DFT results

When lead nickelate (space group No. 221) is calculated with MACE-MPA-0 (machine-learned potential), the bulk modulus is 131 GPa.

When UPt2In (space group I4/mmm) (+3% biaxial strain in the (001) plane) is calculated with r²SCAN (remark: doubtful: the run may have ended in a false, metastable or unconverged electronic or spin state), the volume is 20.2 Å³/atom.